Computed values

gas-phase reaction SiMe3(NEt2) → SiMe2(NEt2) + Me
functional: a collision-limit estimate on ωB97M-V//PBE0-D3(BJ)
remark: not checked against measurements
log10 of an upper bound on the high-pressure rate constant in s⁻¹ at 200 °C: -24.1
log10 of an upper bound on the high-pressure rate constant in s⁻¹ at 300 °C: -16.7
log10 of an upper bound on the high-pressure rate constant in s⁻¹ at 400 °C: -11.5

gas-phase reaction Ti(MeCp)Cl3 → Ti(MeCp)Cl2 + Cl
functional: a collision-limit estimate on r2SCAN-D4//PBE0-D3(BJ)
remark: not checked against measurements
log10 of an upper bound on the high-pressure rate constant in s⁻¹ at 200 °C: -24.2
log10 of an upper bound on the high-pressure rate constant in s⁻¹ at 300 °C: -16.9
log10 of an upper bound on the high-pressure rate constant in s⁻¹ at 400 °C: -11.8